{"formula": "cubic TaFeCo4", "sg": "#216", "case": "neutral Fe_{Co} center, 24-atom simulation cell, with respect to the elemental phases", "xc": "PET-OMat-S (machine-learned potential)", "defect formation energy [eV]": -0.03}
{"formula": "MnAlB", "sg": "C2/m", "case": "neutral H interstitial, 36-atom cell, from the pure elements", "xc": "HSE06", "remark": "doubtful: it includes the strain energy of another functional's geometry", "defect formation energy [eV]": 0.70}
{"formula": "trigonal InGaF6", "sg": "#163", "case": "neutral Ga_{In} center, 48-atom simulation cell, with respect to the elemental phases", "xc": "LDA", "remark": "doubtful: it includes the strain energy of another functional's geometry", "defect formation energy [eV]": -0.14}
{"formula": "rhombohedral La2PoH4", "sg": "#166", "case": "neutral Va_{Po} center, 49-atom simulation cell, with respect to the elemental phases", "xc": "r2SCAN+D3(BJ)-ATM", "defect formation energy [eV]": 3.51}
{"formula": "Hf3RhCo2Al3", "sg": "P31m", "case": "neutral Hf vacancy, 27-atom cell, from the pure elements", "xc": "AM05", "remark": "doubtful: it includes the strain energy of another functional's geometry", "defect formation energy [eV]": 3.84}
{"formula": "rhombohedral Yb3Pt4", "sg": "#148", "case": "neutral Va_{Pt} center (site 1 of 3), Yb-rich environment, 28 atoms per supercell", "xc": "r2SCAN", "remark": "doubtful", "defect formation energy [eV]": -0.54}
{"formula": "monoclinic BaH2O7Br2", "sg": "#15", "case": "neutral O_{i} center, 24-atom simulation cell, with respect to the elemental phases", "xc": "HSE06", "remark": "doubtful", "defect formation energy [eV]": 1.19}
{"formula": "orthorhombic NiMn2O4", "sg": "#74", "case": "neutral Va_{O} center (next to 3 Mn and 1 Ni), 28-atom simulation cell, with respect to the elemental phases", "xc": "PBEsol", "defect formation energy [eV]": 3.85}
{"formula": "tetragonal La3CuN3", "sg": "#123", "case": "neutral Va_{La} center (6-fold site), 28-atom simulation cell, with respect to the elemental phases", "xc": "optPBE-vdW", "remark": "doubtful: it includes the strain energy of another functional's geometry", "defect formation energy [eV]": 4.84}
{"formula": "tetragonal Tl5Te2Br", "sg": "#140", "case": "neutral Te_{Br} center, 32-atom simulation cell, with respect to the elemental phases", "xc": "LDA", "remark": "doubtful: it includes the strain energy of another functional's geometry", "defect formation energy [eV]": 1.61}
{"formula": "hexagonal Ba3SnN", "sg": "#194", "case": "neutral Va_{Sn} center, 30-atom simulation cell, with respect to the elemental phases", "xc": "optPBE-vdW", "remark": "doubtful: it includes the strain energy of another functional's geometry", "defect formation energy [eV]": 1.21}
{"formula": "trigonal Sr3NiAl3Ge2", "sg": "#157", "case": "neutral Al_{i} center, 27-atom simulation cell, with respect to the elemental phases", "xc": "r2SCAN+SOC", "defect formation energy [eV]": 0.18}